Calculated properties

TlGeSbBr₆ (space group #149), neutral interstitial lithium atom, 27-atom cell, chemical potentials of the pure elements
functional: HSE06
remark: doubtful: it includes the strain energy of another functional's geometry
formation energy: -0.6 eV

Mg₄La₂IrCu (space group #38), neutral missing magnesium atom (next to 1 Cu, 2 Ir, 5 La and 4 Mg), 24-atom cell, chemical potentials of the pure elements
functional: PBEsol
formation energy: 1.8 eV

TaNbSi₂P₂ (space group #99), neutral missing phosphorus atom (next to 1 Nb, 4 P and 4 Ta), 24-atom cell, chemical potentials of the pure elements
functional: PET-MAD-S 1.6 (machine-learned potential)
formation energy: 2.5 eV

PdV₂S₂Se₄ (space group #12), neutral palladium on the sulfur site, 27-atom cell, chemical potentials of the pure elements
functional: SCAN+rVV10
remark: doubtful: it includes the strain energy of another functional's geometry
formation energy: 1.8 eV

SrAg₂Te₂ (space group #164), neutral missing silver atom, 45-atom cell, chemical potentials of the pure elements
functional: PBEsol
formation energy: 0.4 eV

Zr2V3W (space group R-3m), neutral Zr-on-V antisite, 24-atom cell, from the pure elements
functional: PBEsol
formation energy: 0.8 eV

Ti₄Zr₂C₅ (space group #166), neutral missing carbon atom (5-fold site), 33-atom cell, chemical potentials of the pure elements
functional: r2SCAN
formation energy: 2.6 eV

LaPd₆Bi (space group #123), neutral palladium interstitial, 32-atom cell, chemical potentials of the pure elements
functional: HSE06
remark: doubtful: it includes the strain energy of another functional's geometry
formation energy: 1.1 eV

Ti₂CoCuAl₄ (space group #166), neutral missing aluminum atom (8-fold site), 32-atom cell, chemical potentials of the pure elements
functional: r2SCAN+rVV10
remark: doubtful: it includes the strain energy of another functional's geometry
formation energy: -1.0 eV

Zr₂ZnSi (space group #38), neutral missing zirconium atom (next to 3 Si and 4 Zn), 28-atom cell, chemical potentials of the pure elements
functional: r2SCAN+rVV10
formation energy: 4.0 eV

Hf2NbC3 (space group P-3m1), neutral Nb-on-Hf antisite, 24-atom cell, from the pure elements
functional: PBEsol
formation energy: 0.8 eV

MgZr₃Ni₈ (space group #8), neutral magnesium on the zirconium site (next to 1 Mg, 12 Ni and 3 Zr), 36-atom cell, chemical potentials of the pure elements
functional: HSE06
remark: doubtful: it includes the strain energy of another functional's geometry
formation energy: 0.6 eV

ZrPd₂P₂ (space group #164), neutral interstitial carbon atom, 30-atom cell, chemical potentials of the pure elements
functional: HSE06
remark: doubtful: it includes the strain energy of another functional's geometry
formation energy: 2.6 eV

ZrTi₃NbN₅ (space group #160), neutral niobium on the titanium site (site 1 of 3), 40-atom cell, chemical potentials of the pure elements
functional: PET-MAD-S 1.6 (machine-learned potential)
remark: doubtful: the cells may differ in a second way, such as a distortion that only some of them made, so their differences needn't come from the stated change
formation energy: 1.5 eV

Ca₂MnGe₂ (space group #12), neutral interstitial hydrogen atom, 30-atom cell, chemical potentials of the pure elements
functional: MACE-MPA-0 (machine-learned potential)
formation energy: -0.6 eV

Ag₂SnTe₃ (space group #9), neutral tin interstitial, 36-atom cell, chemical potentials of the pure elements
functional: PBEsol
formation energy: 0.5 eV

ZrPt₆Zn₅ (space group #12), neutral missing zinc atom (site 3 of 3), 36-atom cell, chemical potentials of the pure elements
functional: HSE06
remark: doubtful: it includes the strain energy of another functional's geometry
formation energy: 1.8 eV

Ti5Cu2Al3 (space group P-1), neutral Cu-on-Ti antisite (next to 8 Al and 4 Ti), 30-atom cell, from the pure elements
functional: r2SCAN
formation energy: 0.8 eV

Mg2Zr2Ti (space group I4/mmm), neutral Zr interstitial, 65-atom cell, from the pure elements
functional: r2SCAN
formation energy: 3.0 eV

Y₈P₃S₄ (space group #12), neutral missing phosphorus atom (site 2 of 2), 30-atom cell, chemical potentials of the pure elements
functional: vdW-DF3-opt1
remark: doubtful: it includes the strain energy of another functional's geometry
formation energy: 3.9 eV

YAu₈Al₄ (space group #2), neutral yttrium on the gold site (next to 4 Al, 5 Au and 1 Y), 26-atom cell, chemical potentials of the pure elements
functional: r2SCAN-L
remark: doubtful: it includes the strain energy of another functional's geometry
formation energy: -1.4 eV

Hf₁₂ZrAl₃ (space group #123), neutral aluminum on the hafnium site (site 2 of 5), 32-atom cell, chemical potentials of the pure elements
functional: PBEsol
formation energy: -0.3 eV

K2SrCr2O8 (space group R-3m), neutral Sr vacancy, 52-atom cell, from the pure elements
functional: optB88-vdW
remark: doubtful: it includes the strain energy of another functional's geometry
formation energy: 11.3 eV

HfV₂P (space group #63), neutral missing phosphorus atom, 24-atom cell, chemical potentials of the pure elements
functional: r2SCAN+SOC
remark: doubtful: it includes the strain energy of another functional's geometry
formation energy: 5.6 eV